Calculated properties

When an O atom (bonded to 1 In and 2 Ga; 2.74 Å from the defect) at an O vacancy holding two H (charge 0; as two H on metals; the missing O was bonded to 1 Ga and 2 Zn; nearest metals Ga at 1.8 Å, Zn at 2.0 Å, Zn at 2.8 Å, In at 2.9 Å and Ga at 3.7 Å) in amorphous InGaZnO4 of low density (4.75 g/cm³) is calculated with DFT (r2SCAN) (remark: such values missed their lab check; a learned potential made the glass), the ¹⁷O QCC (C_Q) is 4.60 MHz and the electric field gradient asymmetry parameter is 0.32.
We ran HSE06 on r2SCAN geometries on an O atom (bonded to 2 In and 2 Zn; 3.69 Å from the defect) at an O vacancy (charge +2; the missing O was bonded to 2 In and 1 Zn; nearest metals Zn at 2.0 Å, In at 2.4 Å, In at 2.5 Å, In at 3.4 Å and In at 3.5 Å) in amorphous phase of In-Ga-Zn-O with 5:1:3 cation stoichiometry (remark: such values missed their lab check; a learned potential made the glass) and found that its ¹⁷O QCC (C_Q) is -4.09 MHz.